With LDA, we obtain for α-manganese sulfide (remark: not the ground state; doubtful) an aggregate compressional wave velocity VP of 5.494 km s⁻¹, an aggregate shear-wave velocity VS of 3.379 km s⁻¹ and a Debye temperature from elastic wave velocities of 464.5 K. When it is measured, the Debye temperature is 318 K (diffraction, neutral-atom scattering factors, X-ray Debye-Waller factors).